Q: What does LC-ωPBE-D3(BJ)/SMD//B3LYP-D4 give for the aqueous cleavage of the Ga-N bond of Ga(OH)2(H2O)-NHGa(OH)2(H2O) (a cluster model of GaN) by oxalic acid (3 further explicit waters, etchant at 1 mol/L, a path on which the metal first binds the new group) (remark: this method missed its lab check; the change with temperature is unreliable; rough, as its top isn't a saddle; the metal has fewer neighbors than in many solids, so may react far more easily than its film; the metal may hold too few waters; ωB97M-V's barriers on metals are below measured ones; forms with a further bridge, which can be much lower, were left out)?
A: The log10 of the Eyring rate per bond in s⁻¹ (80 °C, 1 mol/L of etchant) is 3.0.